DFT results

According to r2SCAN, Ga2MgO2 (space group P3m1, No. 156) has a V/N of 12 Å³/atom.
According to HSE06, Sr3SiO5 (space group P4/ncc, No. 130) has a calculated lowest direct bandgap of 5.59 eV.
At the r2SCAN level, KSb5O12 (space group R3m) shows a V/N of 15 Å³/atom.
According to r2SCAN+rVV10, Hf3S5 (space group P21, No. 4) has a formation enthalpy of -1.8 eV atom⁻¹.